DFT results

transition-state theory on rev-vdW-DF2//r2SCAN+rVV10 gives the reaction H* + H* → H2(g) (recombinative desorption) at neighbouring atoms of two dimers in one row (Si-H and Si-H) on otherwise clean Si(001)-2×1 with one As atom as the first atom's dimer partner (2.36 nm² cell) (remark: r2SCAN+rVV10 missed its lab check on barriers; a bare dimer is flat rather than buckled in some state) a log10 of the rate constant of crossing the barrier in s⁻¹ (400 °C) of -0.5, a log10 of the rate constant of crossing the barrier in s⁻¹ (600 °C) of 2.9, a log10 of the rate constant of crossing the barrier in s⁻¹ (800 °C) of 5.1 and a log10 of the rate constant of crossing the barrier in s⁻¹ (1000 °C) of 6.5. transition-state theory on HSE06-D3(BJ)//r2SCAN+rVV10 gives the reaction PH2C(CH3)3(g) → PHC(CH3)3* + H* (dissociative adsorption) at neighbouring atoms of two dimers in one row (bare Si and bare Si) on otherwise H-covered Si(001) with a (2×1) reconstruction (2.36 nm² cell) (remark: r2SCAN+rVV10 missed its lab check on barriers) a log10 of the rate constant of crossing the barrier in s⁻¹ (from the adsorbed state, 400 °C) of 11.8, a log10 of the rate constant of crossing the barrier in s⁻¹ (from the adsorbed state, 600 °C) of 12.1, a log10 of the rate constant of crossing the barrier in s⁻¹ (from the adsorbed state, 800 °C) of 12.2 and a log10 of the rate constant of crossing the barrier in s⁻¹ (from the adsorbed state, 1000 °C) of 12.3. transition-state theory on RPBE//r2SCAN+rVV10 gives the reaction O-H* + (O)2HfCl2* → (O)3HfCl* + HCl (later ligand exchange; following O-H* + HfCl4 → O-HfCl3* + HCl and then O-H* + O-HfCl3* → (O)2HfCl2* + HCl; the grafted Hf is bonded to two O and one OH of the surface) on amorphous SiO2 with 4.1 OH per nm² (1.45 nm² cell) (remark: r2SCAN+rVV10 missed its lab check on barriers; one patch of a glass that a learned potential made; the products lie above the transition state) a log10 of the rate constant of crossing the barrier in s⁻¹ (100 °C) of 2.8, a log10 of the rate constant of crossing the barrier in s⁻¹ (200 °C) of 5.1, a log10 of the rate constant of crossing the barrier in s⁻¹ (300 °C) of 6.5 and a log10 of the rate constant of crossing the barrier in s⁻¹ (400 °C) of 7.6. transition-state theory on HSE06-D3(BJ)//r2SCAN+rVV10 predicts that the reaction O-H* + Al(OiPr)3 → O-Al(OiPr)2* + iPrOH (first ligand exchange) on hydroxylated α-Al₂O₃(0001) with 15.3 bridging OH/nm² (1.37 nm² cell) (remark: r2SCAN+rVV10 missed its lab check on barriers; the products lie above the transition state) has a log10 of the rate constant of crossing the barrier in s⁻¹ (from the adsorbed state, 100 °C) of 8.8, a log10 of the rate constant of crossing the barrier in s⁻¹ (from the adsorbed state, 200 °C) of 9.6, a log10 of the rate constant of crossing the barrier in s⁻¹ (from the adsorbed state, 300 °C) of 10.2 and a log10 of the rate constant of crossing the barrier in s⁻¹ (from the adsorbed state, 400 °C) of 10.6.